crystal	system	method	mean internuclear distance r of the bonds taking part in the stretch [Å]
α-cristobalite SiO₂(101) slab bearing 4.9 single silanols (≡Si-OH) per square nanometer of surface	band of the O-H stretch of OH bonded to Si (2 modes per cell) at the reacting site before the step O-H* + Si(nPr)Cl3 → O-Si(nPr)Cl2* + HCl, in-plane cell area of 1.6 nm²	PBEsol	0.979